solid Bi(C15H39N4Si3) (C15H39N4Si3 has SMILES C[Si](C)(C)[N-]CCN(CC[N-][Si](C)(C)C)CC[N-][Si](C)(C)C) (R3̄ phase, molecular solid, 2 formula units in each primitive cell) was studied in rev-vdW-DF2, where its average Bi–N bond length equals 2.221 Å, its nearest H–H distance between neighbouring molecules equals 2.27 Å, its closest intermolecular C···H contact equals 3.00 Å and its nearest C–C distance between neighbouring molecules equals 3.66 Å.